Formula, Space group, System, Method, Remark, Result
HfFe4Al, F-43m, "W substituting for Hf, 1 in 4", MN15-L, -, DOS within ~0.4 eV of EF 0.696 states/eV per atom; spin polarisation near the Fermi level -36.95 %; net magnetic moment of the simulation cell (spin only) 33.22 μ_B; maximum atom-resolved spin moment 2.604 μ_B
La2Cu3AuAs4, P-4m2, "neutral As vacancy (site 1 of 3), 40-atom cell", DFT (PBEsol), -, DOS within ~0.4 eV of EF 0.252 states/eV per atom
Mn₃CrTa₂, R3̄m, "vanadium substituting for tantalum, 1-in-8 replacement", DFT (r2SCAN), doubtful, DOS within ~0.4 eV of EF 0.752 states/eV per atom; spin polarisation near the Fermi level 25.88 %; net magnetic moment of the simulation cell (spin only) 18.39 μ_B; maximum atom-resolved spin moment 2.353 μ_B
Au₉MnMg₂, P4/mmm, -, HISS, doubtful, DOS within ~0.4 eV of EF 0.218 states/eV per atom
ordered Zr₀.₅Ti₀.₅Se₂, P2/m, "antimony substituting for selenium (next to 2 Ti and 1 Zr), 1-in-16 replacement", r2SCAN+SOC, -, DOS within ~0.4 eV of EF 0.261 states/eV per atom
Zr₂S₃, P3̄1c, "neutral interstitial zirconium, 40-site supercell", DFT (PBEsol), -, DOS within ~0.4 eV of EF 0.506 states/eV per atom
NbSc₃O, R3̄m, "bismuth substituting for niobium, 1-in-7 replacement", r2SCAN+D3(BJ)-ATM, -, DOS within ~0.4 eV of EF 0.811 states/eV per atom
GaLaCaSi, Amm2, "neutral calcium vacancy defect, 28-site supercell", hybrid DFT (HSE06), -, DOS within ~0.4 eV of EF 0.381 states/eV per atom
AuLaCaGe, F4̄3m, "neutral interstitial germanium, 32-site supercell", DFT (r2SCAN), -, DOS within ~0.4 eV of EF 0.329 states/eV per atom
La3Pt4Ga4, C2/m, -, EV93, -, DOS within ~0.4 eV of EF 0.498 states/eV per atom
Zr4IrGa, P4/mcc, "neutral Zr-on-Ga antisite, 24-atom cell", DFT (r2SCAN), -, DOS within ~0.4 eV of EF 1.076 states/eV per atom
ScGeO, P4/nmm, "nitrogen substituting for oxygen, 1-in-8 replacement", DFT (PBEsol), doubtful, DOS within ~0.4 eV of EF 0.197 states/eV per atom
MgCu2-type terbium dialuminide, -, "tin substituting for aluminum, 1-in-16 replacement", DFT (PBEsol), -, DOS within ~0.4 eV of EF 2.383 states/eV per atom; spin polarisation near the Fermi level -79.62 %; net magnetic moment of the simulation cell (spin only) 49.27 μ_B; maximum atom-resolved spin moment 6.033 μ_B
CoRu₅Nb₄, C2/m, -, DFT (r2SCAN), -, DOS within ~0.4 eV of EF 0.614 states/eV per atom
ZrPt2S2Te4, P3m1, "I substituting for S (site 2 of 2), 1 in 8", rev-vdW-DF2, -, DOS within ~0.4 eV of EF 0.452 states/eV per atom
Ta2VC2Si, I4mm, "neutral Ta vacancy (5-fold site), 30-atom cell", DFT (r2SCAN), -, DOS within ~0.4 eV of EF 0.314 states/eV per atom